crystal	symmetry	method	calculated bandgap energy [eV]
Ba<sub>8</sub>Au<sub>4</sub>AsP<sub>3</sub>	Pm-3m	DFT-HSE06	0.96
LiIn<sub>3</sub>AlGeSb<sub>3</sub>	Cm	DFT-r2SCAN	0.47